{"formula": "amorphous InGaZnO4 quenched at 270 K/ps", "case": "O atom (bonded to 1 In and 2 Ga; to 1 In, 2 Ga and 1 Zn without the defect; 2.92 Å from the defect) at interstitial H (charge -1; as H on metal; nearest metals Zn at 1.6 Å, Ga at 2.4 Å, Ga at 2.6 Å, Zn at 3.3 Å and Zn at 3.4 Å)", "xc": "LAK on r2SCAN geometries", "remark": "such values missed their lab check; a learned potential made the glass; usually not the lowest form at this charge; includes a lasting rearrangement of the glass", "electric quadrupole coupling constant C_Q of the O-17 nucleus [MHz]": 5.36}